DFT results

Formula; Space group; Method; Result
TiWBr6; P42/m; r2SCAN+U+rVV10; V/N 30.4 Å3/atom
LiVO(PO4); #1; r2SCAN+U+rVV10; heat of formation -2.56 eV atom⁻¹
Ni3O5; #15; GGA-PBE; V/N 9.3 Å3/atom
spinel Y2CdSe4; Fd-3m; r2SCAN+rVV10; V/N 28.5 Å3/atom